Simulation summary

| Formula | Space group | Functional | D(EF) with spin-orbit interaction [per eV per atom] |
|---|---|---|---|
| Ti2TaGe2 | P4/mbm | r2SCAN | 0.44 |
| Ta2MoCo9 intermetallic | P4/mmm, #123 | r2SCAN | 0.48 |